First-principles data

Calculations on the vacancy-lithium pair (V_O–Li_Zn) in InGaZnO4 [#10] (Ga and Zn ordered in rows, charge 0, spin 1/2, on the O site with 3 In and 1 Zn at a mean 2.12 Å, about Cs symmetry, nucleus: In with 5 O at 2.13 to 2.21 Å, 3.38 Å from the atom with the most spin, mean of 2 alike) with HSE06 (remark: this charge is never the stable one; the isotropic part lacks core polarization) yield an isotropic ¹¹⁵In hyperfine coupling a of 975 MHz and an axial ¹¹⁵In hyperfine coupling b (A∥ = a + 2b) of 28.3 MHz.

With HSE06, we obtain for F on O's site next to a vacancy of In in bixbyite In2O3 [Ia-3] (charge -1, spin 1/2, on the In site with 6 O at a mean 2.19 Å, about C1 symmetry, nucleus: In with 6 O at 2.08 to 2.22 Å, 2.17 Å from the atom with the most spin) (remark: this charge is never the stable one; the isotropic part lacks core polarization) an isotropic ¹¹⁵In hyperfine coupling a of -105 MHz and an axial ¹¹⁵In hyperfine coupling b (A∥ = a + 2b) of -3.01 MHz.